{"compound": "La₃RhSn", "space_group": "Pnma", "method": "r²SCAN", "mean interband contribution to Im ε between 800 and 2500 nm": 29.8, "volume-normalized absorption cross-section of a small spherical particle in water, averaged over λ = 700–1350 nm [μm² per μm³]": 4.8, "volume-normalized absorption cross-section of a small spherical particle in water, averaged over λ = 400–700 nm [μm² per μm³]": 15.7}
{"compound": "ZnAlAsS (010)", "space_group": "Pca2₁", "method": "r²SCAN", "γ_surf [J/m²]": 0.37}
{"compound": "Sr3ZnON2", "space_group": "P4/mmm", "method": "phonons at Γ and the response to a field (r2SCAN)", "static permittivity entered in the AMSET transport calculation": 17.4, "effective phonon energy for polar optical scattering [meV]": 44}
{"compound": "MgGa₂SnN₄", "space_group": "I4̄2m", "method": "ensemble Monte Carlo (on r2SCAN's valleys corrected by HSE06)", "electron drift velocity reduction from E_peak to 2E_peak [%]": 33, "maximum electron drift velocity [10⁷ cm/s]": 3.20, "field required for 90% of maximum electron velocity [kV/cm]": 110, "μ_e along the field (Monte Carlo) [cm2/V·s]": 2300, "electron peak-velocity field [kV/cm]": 150, "average electron energy at 300 kV/cm [eV]": 1.392}
{"compound": "Cd6MnO8", "space_group": "Fm-3m", "method": "r2SCAN+U", "V/N [Å^3/atom]": 13.2}
{"compound": "Ag₃GeTe₄", "space_group": "I4̄2m", "method": "r2SCAN+rVV10", "ΔH_f [eV/atom]": -0.04}
{"compound": "Au₂Cd₃ (011̄1)", "space_group": "P3̄m1", "method": "r²SCAN", "γ_surf [J/m²]": 0.64}
{"compound": "Sr₃TiNb₄O₁₅ (110)", "space_group": "Pc", "method": "r²SCAN", "γ_surf [J/m²]": 1.09}